Calculations on a Ge_Cu substitutional defect at the Σ5 (310)[001] symmetric tilt GB in CuAl2 (θ) (substitutional for Cu in the GB plane, 0.91 nm² per solute) with r2SCAN (remark: not checked against measurements) yield a solute segregation energy, referenced to a substitutional site in bulk CuAl2 (negative values favour segregation) of 0.03 eV. Calculations on Sn substituting for Cu at the coincidence interface of Al-terminated θ-CuAl2(001) with two sheets of graphene (substituting for Cu 1.7 Å from the interface plane, one solute atom per 1.08 nm², matched at 3:20 surface cells, rotated by 15°, graphene strained by 3.5% and -0.4%) with r²SCAN+rVV10 (remark: not checked against measurements; an idealized interface, with no sites tried inside the graphene) yield a solute segregation energy, referenced to a substitutional site in bulk CuAl2 (negative values favour segregation) of -1.16 eV. Calculations on Zn substituting for Al at the coincidence interface of Al-terminated θ-CuAl2(001) with TiN(001) (one solute atom per 0.72 nm², matched at 1:4 surface cells, rotated by 0°, TiN strained by 0.3% and 0.3%) with PBEsol (remark: not checked against measurements; an idealized interface, with no sites tried inside the TiN) yield an energy of the solute at its most stable segregation site minus that on a substitutional site in bulk CuAl2 of 0.01 eV.